First-principles data

The P_In-O_P associate in cubic indium monophosphide in F-43m (C3v-symmetric defect, net charge +1) was studied in r2SCAN (remark: further local modes may be missing), where its mean bond length d_O–In from the defect O to its 3 nearest In atoms (64-atom host supercell, 1×1×1 k-mesh) equals 2.169 Å, its mean separation of the defect's phosphorus atom from 3 neighbouring phosphorus atoms in a cell of 64 lattice sites sampled at one k-point equals 2.272 Å and its total magnetic moment (spin contribution) equals 0 Bohr magnetons.